Computed values

1. Ag-Al compound Ag5Al3 (space group C2/m, monoclinic): DFT (r2SCAN) elastic stiffness constant C44 32.3 GPa, elastic stiffness constant C55 46.1 GPa, elastic stiffness constant C66 47.9 GPa, elastic stiffness constant C15 -20.6 GPa, elastic stiffness constant C25 13.5 GPa, elastic stiffness constant C35 4.2 GPa
2. C16H18O2 (space group Fdd2, orthorhombic): r2SCAN+rVV10 elastic stiffness constant C11 18.2 GPa, elastic stiffness constant C12 7.3 GPa, elastic stiffness constant C13 11.1 GPa, elastic stiffness constant C22 13.5 GPa, elastic stiffness constant C23 7.4 GPa, elastic stiffness constant C33 20.0 GPa